We ran DFT (r2SCAN) on an O atom (bonded to 1 In, 1 Ga and 2 Zn; 2.58 Å from the defect) at an O vacancy holding one H (charge +1; as H on metal; the missing O was bonded to 3 In and 1 Zn; nearest metals In at 1.8 Å, In at 2.5 Å, In at 2.8 Å, In at 2.9 Å and Zn at 3.0 Å) in underdense amorphous InGaZnO4 of density 5.53 g/cm³ (remark: such values missed their lab check; a learned potential made the glass) and found that its C_Q (e²qQ/h) of ¹⁷O is 4.04 MHz and its asymmetry ηQ of the quadrupole coupling tensor is 0.55.

We ran DFT (r2SCAN) on an O atom (bonded to 1 In and 3 Zn at 1.98 to 2.05 Å) in amorphous In-Ga-Zn oxide (In:Ga:Zn = 1:1:4) (defect-free, quenched sample 3) (remark: such values missed their lab check; a learned potential made the glass) and found that its C_Q (e²qQ/h) of ¹⁷O is 1.95 MHz and its asymmetry ηQ of the quadrupole coupling tensor is 0.49.

We ran HSE06 on r2SCAN geometries on an O atom (bonded to 1 In, 1 Ga and 2 Zn; 3.67 Å from the defect) at interstitial H (charge -1; as H on metal; nearest metals Zn at 1.9 Å, In at 1.9 Å, In at 2.1 Å, In at 3.2 Å and In at 3.3 Å) in amorphous 2:2:1 indium-gallium-zinc oxide (remark: such values missed their lab check; a learned potential made the glass; usually not the lowest form at this charge) and found that its C_Q (e²qQ/h) of ¹⁷O is -3.70 MHz.

We ran LAK on r2SCAN geometries on an O atom (bonded to 3 In and 1 Zn at 2.10 to 2.23 Å) in amorphous ternary oxide containing indium and zinc in a mole ratio of 2 to 1 (quenched, defect-free, sample ID 2) (remark: such values missed their lab check; a learned potential made the glass) and found that its C_Q (e²qQ/h) of ¹⁷O is 2.90 MHz.